amorphous InGaZnO4 with a low mass density of 5.53 g cm⁻³, O atom (bonded to 1 In and 3 Zn at 1.95 to 2.18 Å), non-defective cell, melt-quench realization 1; r²SCAN (remark: such values missed their lab check; a learned potential made the glass); quadrupole coupling C_Q of ¹⁷O 2.49 MHz; field-gradient asymmetry η 0.77